Simulation summary

1. P at the coincidence interface of Cu(111) with N-terminated wurtzite AlN(000-1), most stable site, one solute atom per 0.72 nm², matched at 13:9 surface cells, rotated by 13.9°, AlN strained by -2.2% and -2.2%: DFT (r2SCAN) (remark: an idealized interface, with no sites tried inside the AlN) shortest P-Cu distance from the solute 2.26 Å, Bader charge of the P solute -0.58 e, Voronoi volume of the P solute 11.3 Å³